## Mn3Pt5 (space group P2/m), -1% biaxial strain in the (001) plane
PET-OMat-S (machine-learned potential) results
strain energy: 2.878 meV per atom
average of the two in-plane principal stresses (tension taken as positive): -3.048 GPa

## Sc2SeTe2 (space group R3m), -1.2% biaxial strain parallel to (0001)
rev-vdW-DF2 results
strain energy: 2.501 meV per atom
average of the two in-plane principal stresses (tension taken as positive): -1.183 GPa

## ordered In0.25Al0.75N (space group Pm), under biaxial strain of +3% in the (001) plane, other dimensions fixed
r2SCAN results
strain energy: 27.41 meV per atom
average of the two in-plane principal stresses (tension taken as positive): 11.96 GPa

## A15 V3Co, uniaxial strain ∥ [001]: -1%
PET-OMAD-S (machine-learned potential) results
strain energy: 1.101 meV per atom
uniaxial stress (tension positive): -3.035 GPa

## Co5Ga4Al (space group P4/mmm), +1.5% uniaxial strain along [110]
HSE06 results
strain energy: 2.287 meV per atom
uniaxial stress (tension positive): 4.257 GPa

## FeSi-type RuSi (space group P213), +1.5% biaxial strain in the (111) plane
PBEsol results
strain energy: 8.272 meV per atom
average of the two in-plane principal stresses (tension taken as positive): 6.722 GPa

## In5Ga2PSb6 (space group R3m), under biaxial strain of +2% in the (0001) plane, other dimensions fixed
MACE-MPA-0+D3(BJ) (machine-learned potential) results
strain energy: 8.631 meV per atom
average of the two in-plane principal stresses (tension taken as positive): 2.102 GPa

## CdSnAs2 (space group Ama2), +0.75% biaxial strain in the (001) plane
PET-MAD-S 1.6 (machine-learned potential) results
strain energy: 0.580 meV per atom
average of the two in-plane principal stresses (tension taken as positive): 0.434 GPa

## FeCoPd4Ni10 (space group C2/m), -1% uniaxial strain along [010]
PET-OMat-S (machine-learned potential) results
strain energy: 0.705 meV per atom
uniaxial stress (tension positive): -1.834 GPa

## ordered Sn0.2Ge0.8Te (space group Cm), uniaxial strain ∥ [100]: +1%
CHGNet 0.3.0 (machine-learned potential) results
remark: doubtful
strain energy: 0.159 meV per atom
uniaxial stress (tension positive): 0.071 GPa

## Ge3Sn3Si2 (space group Cm), +1.5% biaxial strain in the (001) plane, other dimensions held
r2SCAN results
strain energy: 4.890 meV per atom
average of the two in-plane principal stresses (tension taken as positive): 2.071 GPa

## barium hafnium sulfide Ba4Hf3S10 (space group I4/mmm), [100]–[001] shear strain: +2.4%
PBEsol results
strain energy: 1.161 meV per atom
shear component of the stress tensor: 0.611 GPa